[MACE-MPA-0 (machine-learned potential)] AgInTeSe in Pc, P1 order with 50% unlike pairs: G_VRH = 11.70 GPa, polycrystalline Young's modulus (Hill) = 31.79 GPa, maximum zone-centre vibrational frequency of the computational cell = 177.9 cm-1, E − E(I212121 ordering) = 3.580 meV per atom, polycrystalline Poisson's ratio ν (Hill average) = 0.359, longitudinal sound velocity v_l (polycrystalline) = 3.094 km/s